When an Au substitutional on Pt (Au$_{\mathrm{Pt}}$) in Ga$_{4}$Pt$_{2}$Ca$_{3}$ (C2/m) (site fraction 1/6) is calculated with HSE, the DOS near E$_{F}$ (about ±0.4 eV) is 0.398 states/eV per atom. When a Ni substitutional on Cu (Ni$_{\mathrm{Cu}}$) in CuZr$_{2}$Te$_{4}$ (I4$_{1}$/amd) (site fraction 1/4) is calculated with HSE, the DOS near E$_{F}$ (about ±0.4 eV) is 0.382 states/eV per atom. When neutral antisite Ag on the Cu sublattice (Ag$_{\mathrm{Cu}}$) (site 1 of 3) in Cu$_{9}$Ag$_{2}$Ca (C2/m) (simulation box of 36 atoms) is calculated with r²SCAN, the DOS near E$_{F}$ (about ±0.4 eV) is 0.312 states/eV per atom. We ran vdW-DF-C09 on a neutral Si monovacancy (V$_{\mathrm{Si}}$) (3-fold site) in Sc$_{3}$Si$_{5}$ (P31m) (simulation box of 24 atoms) and found that its DOS near E$_{F}$ (about ±0.4 eV) is 0.408 states/eV per atom. When ordered Ta$_{0.25}$Nb$_{0.75}$Co (Pm) is calculated with HSE, the DOS near E$_{F}$ (about ±0.4 eV) is 0.405 states/eV per atom. When a Pt substitutional on In (Pt$_{\mathrm{In}}$) in InTe (Fm$\bar{3}$m) (site fraction 1/16) is calculated with GGA-PBEsol, the DOS near E$_{F}$ (about ±0.4 eV) is 0.414 states/eV per atom. We ran GGA-PBEsol on AuVNb$_{2}$ (P4/mmm) and found that its DOS near E$_{F}$ (about ±0.4 eV) is 0.948 states/eV per atom, its Hill shear modulus is 39.75 GPa, its E$_{VRH}$ is 111.6 GPa, its elastic stiffness coefficient c$_{11}$ is 264.0 GPa, its elastic stiffness coefficient c$_{12}$ is 150.3 GPa and its elastic stiffness coefficient c$_{13}$ is 172.5 GPa. When an Al substitutional on Zn (Al$_{\mathrm{Zn}}$) in GaZnY (P6$_{3}$mc) (site fraction 1/8) is calculated with GGA-PBEsol, the DOS near E$_{F}$ (about ±0.4 eV) is 0.323 states/eV per atom. When IrLaCa$_{2}$Sr (P2/m) is calculated with r²SCAN, the DOS near E$_{F}$ (about ±0.4 eV) is 0.698 states/eV per atom. When neutral H in an interstitial position (H$_{\mathrm{i}}$) in BiAuPd$_{14}$ (P4/mmm) (simulation box of 32 atoms) is calculated with AM05, the DOS near E$_{F}$ (about ±0.4 eV) is 1.340 states/eV per atom. When neutral antisite Mo on the Ti sublattice (Mo$_{\mathrm{Ti}}$) (site 1 of 2) in ordered TiW$_{0.5}$Mo$_{0.5}$S$_{4}$ (Pmm2) (simulation box of 24 atoms) is calculated with r2SCAN+SOC, the DOS near E$_{F}$ (about ±0.4 eV) is 0.467 states/eV per atom. We ran OFR2 on a W substitutional on Nb (W$_{\mathrm{Nb}}$) in NbTiSi$_{4}$ (C2/m) (25% W-doped) and found that its DOS near E$_{F}$ (about ±0.4 eV) is 0.419 states/eV per atom.